DFT results

Formula	Space group	System	Functional	Remark	Result
rhombohedral Fe<sub>3</sub>Mn<sub>3</sub>O<sub>8</sub>	R-3m, rhombohedral	-	DFT (PBE)	not the ground state	calculated density 4.941 g/cc; mean distance to the closest neighbouring atom 1.984 Å; cell length a 6.011 Å; unit-cell parameter c 14.83 Å; average of the 6 shortest interatomic distances from the Fe site 2.072 Å
BiSbSc<sub>2</sub>Se<sub>4</sub>Te<sub>2</sub>	-	two-dimensional (2D) nanosheet	DFT (PBEsol)	-	hole conductivity effective mass (directional harmonic mean) 0.394 m_e
monoclinic ordered Zr<sub>0.5</sub>Ti<sub>0.5</sub>Si	P2<sub>1</sub>/m, monoclinic	-	DFT (PBE)	-	electronic DOS in a window of about ±0.2 eV centered on the Fermi energy 0.308 states/eV per atom
Hf3Zr3Ti2O16	C2	-	LAK	-	calculated minimum direct band gap 4.008 eV